DFT results

Task: estimate the PBEsol result for Li_Ag (site 2 of 4) in Ag5Al3 in No. 107 (x_Li = 5%).
Answer: electronic density of states near the Fermi level (within about 0.4 eV) 0.242 states/eV per atom

Q: What does SG4 give for a (101)-oriented Ru2CoCuAl2 surface in No. 123 (8.3-Å-thick slab)?
A: The vacuum work function is 4.2 eV.

Task: estimate the HSE12s result for the (11-20) surface of Nb2CSb in R-3m (9.8 Å film).
Answer: theoretical E_g 0.0 eV

Q: What does HSE06 give for NH4At in No. 215?
A: The formation energy per atom is -0.5 eV atom⁻¹.

Task: estimate the PET-OMat-S (machine-learned potential) result for a neutral H vacancy in NaAlH4 in I41/a (60-atom cell, from the pure elements).
Answer: ΔE_f 1.4 eV

Q: What does LDA give for the (110) surface of LaYAgZn in F-43m (10.3 Å film)?
A: The electronic density of states near the Fermi level (within about 0.2 eV) is 1.064 states/eV per atom.

Task: estimate the PBEsol result for a (001)-oriented ordered In0.5Ga0.5S surface in No. 15 (11.9-Å-thick slab).
Answer: VBM depth below vacuum 4.8 eV

Task: estimate the PBEsol result for a (010)-oriented In3AlN2As2 surface in No. 8 (3.6-Å-thick slab).
Answer: surface energy per unit area 0.4 J m-2

Q: What does r2SCAN give for a (010)-oriented BaCaZn surface in No. 12 (8.9-Å-thick slab)?
A: The vacuum work function is 2.5 eV.

Task: estimate the LDA result for neutral Vac_Mg (next to 10 Mg and 2 Sn) in Mg14NiSn in No. 187 (32 atoms per supercell).
Answer: electronic density of states near the Fermi level (within about 0.4 eV) 0.404 states/eV per atom

Q: What does SOGGA give for neutral H_i in VMn2Al5 in No. 139 (32 atoms per supercell)?
A: The electronic density of states near the Fermi level (within about 0.4 eV) is 0.544 states/eV per atom, the spin polarization ratio near the Fermi energy is -25.79 %, the total spin magnetic moment of the cell is 16.66 Bohr magnetons and the largest single-site spin moment (m_max) is 2.299 Bohr magnetons.

Q: What does SevenNet-0 (machine-learned potential) give for a (100)-oriented SrCu2AsSb surface in No. 129 (6.6-Å-thick slab)?
A: The surface energy per unit area is 0.5 J m-2.